With r2SCAN+rVV10, we obtain for Mg9Sb4As2(110) surface (C2/m) a surface energy γ of 0.7 J/m^2.
With r2SCAN, we obtain for Ca2Fe3RuGe4(11-1) surface (P1) a surface energy γ of 1.2 J/m^2.
With r2SCAN, we obtain for K2SnTe3(311) surface (Cmce) a surface energy γ of 0.2 J/m^2.
With PBEsol, we obtain for the (10-10) surface of Zr3Ta2N4 (P63/mmc) a surface energy γ of 2.6 J/m^2.
With r2SCAN, we obtain for Co3NiAlSi3(10-4) surface (P21) (non-spin-polarized) a surface energy γ of 2.3 J/m^2.
With r2SCAN, we obtain for the (111) surface of B20 MnSi (P213) a surface energy γ of 2.1 J/m^2.
Calculations on NbMnSi(11-20) surface (P-62m) with r2SCAN yield a surface energy γ of 2.5 J/m^2.
With r2SCAN, we obtain for titanite-type CaSi2O5(100) surface a surface energy γ of 0.6 J/m^2.
Calculations on the (01-13) surface of Sc2Au4ZnAl (P-3m1) with r2SCAN yield a surface energy γ of 1.4 J/m^2.
Calculations on Fe7Si(100) surface (Pm-3) with r2SCAN yield a surface energy γ of 2.2 J/m^2.
Calculations on ZrNb3Fe8(201) surface (P-4m2) with r2SCAN yield a surface energy γ of 2.7 J/m^2.
Calculations on the (011) surface of CoO(OH) (Pmn21) (no spin) with r2SCAN+rVV10 (remark: may be polar) yield a surface energy γ of 2.2 J/m^2.
Calculations on CsCuTe3(130) surface (C2/c) with r2SCAN+rVV10 yield a surface energy γ of 0.3 J/m^2.
With r2SCAN, we obtain for RbRa4B3N6(110) surface (Im-3m) (remark: may be polar) a surface energy γ of 0.8 J/m^2.
Calculations on Ba2ZnTeO6(111) surface (Fm-3m) with r2SCAN+rVV10 (remark: may be polar) yield a surface energy γ of 1.7 J/m^2.
With r2SCAN, we obtain for MnCoB(111) surface (Fmmm) a surface energy γ of 2.3 J/m^2.